First-principles data

Q: What does r²SCAN with semicore states give for an O atom (bonded to 1 In, 1 Ga and 1 Zn at 1.84 to 2.07 Å) in amorphous InGaZnO4 with a low mass density of 5.53 g cm⁻³ (non-defective cell, melt-quench realization 8) (remark: such values missed their lab check; a learned potential made the glass)?
A: The quadrupole coupling C_Q of ¹⁷O is 5.33 MHz.